formula; system; functional; remark; E_seg relative to a substitutional site in bulk CuAl2 (negative if bound) [eV]
Ti substitution for Cu at the (112)[1-10] symmetric tilt GB in CuAl2 (θ phase); segregation site: most compressed Cu, boundary area per solute atom = 0.83 nm²; r2SCAN; "not checked against measurements; the solute relaxes over 1 Å off that site"; -0.06